Computed values

1. At₂Gd₂Si in P-3m1, No. 164: r²SCAN+rVV10 electron density of states mass 1.3 m_e, effective density of conduction states at 300 K 3.6e+19 per cm³, distance to the next conduction band of its spin 0.00 eV, hole mass 1.0 m_e, hole density of states mass 1.6 m_e, effective density of valence states at 300 K 4.9e+19 per cm³
2. Fe₁₁O₁₂ in P-1, No. 2: r²SCAN+U shifted to the HSE06 gap refractive index at long wavelengths 2.31, electronic permittivity 5.34, refractive index at 589 nm 2.42, birefringence at long wavelengths 0.137, birefringence at 589 nm 0.542, onset of direct absorption at 1 per μm 1.86 eV